formula  symmetry  method  remark  energy relative to the composition-weighted average of Sc$_6$P$_2$As$_3$Sb and Y$_6$P$_2$As$_3$Sb in their C2/m forms [meV atom⁻¹]
Y$_5$ScP$_2$As$_3$Sb  Cm, No. 8  r2SCAN-L  doubtful: it includes the strain energy of another functional's geometry  23.76